Computed values

Compound; Symmetry; Case; Theory; Remark; Result
Al2CuTi3; P4/mmm, No. 123; -; DFT-PBEsol; -; enthalpy of formation -0.31 eV atom⁻¹
Al6VHf; P4/mmm, No. 123; -; DFT-HSE06; without LO-TO splitting; highest optical phonon frequency at Γ 364 1/cm
GaIn3NAs3; R3m, No. 160; -; MS1; -; N(E) within ~0.2 eV of E_F 0.118 states/eV per atom
ZnSn2O3; C2/m, No. 12; -; DFT-PBEsol; -; Debye temperature from elastic constants 214.5 K
InB3SbAs3; Pm, No. 6; -; DFT-HSE06; doubtful; calculated minimum direct band gap 0.645 eV
BiAu2K3CsSb; Pm, No. 6; -; r2SCAN+D4; doubtful; directionally averaged hole effective mass (harmonic mean) 2.237 m0
PtV5; C2/m, No. 12; at the lattice parameters of Ta5Pt; DFT-r2SCAN; -; lowest optical phonon frequency at Γ (imaginary shown as negative) 61.47 1/cm
CaBaSb; P4/nmm, No. 129; -; WC; -; enthalpy of formation -0.94 eV atom⁻¹
CdN6; C2, No. 5; +2.4% strain along the [100] axis, no transverse cell relaxation; DFT-PBEsol; -; "strain-induced change in total energy 1.126 meV per atom; longitudinal stress in uniaxial tension (+) or compression (−) 1.011 GPa"
AgZnGaSe3; Cm; -; DFT-PBEsol; doubtful: the gap is so narrow that the bands may be crossed or inverted; calculated energy gap 0.02 eV
RbKBaSrI6; R3; -; MACE-MPA-0 (machine-learned potential); -; V/N 53.2 Å³ per atom
Mg6S5; C2/m; -; PET-MAD-S 1.6+D3(BJ) (machine-learned potential); without LO-TO splitting; highest optical phonon frequency at Γ 360 1/cm
ordered TiSi0.5Ge0.5; Cmmm, No. 65; -; WC; doubtful; mean carrier speed at the Fermi energy 3.147 10⁵ m/s
InAl2PAs2; P3m1; -; DFT-HSE06; -; calculated energy gap 1.62 eV
Mo5Hf; P4/mmm, No. 123; -; rev-vdW-DF2; -; V/N 16.4 Å³ per atom
Sn2MoZrS8; C2/m, No. 12; -; DFT-PBEsol; -; "N(E) within ~0.4 eV of E_F 0.451 states/eV per atom; Hill-averaged shear modulus G_H 22.11 GPa; aggregate Young's modulus Y (VRH) 54.60 GPa; ν_VRH 0.235; longitudinal wave velocity of the polycrystalline aggregate 3.899 km/s; polycrystalline transverse sound velocity 2.296 km/s"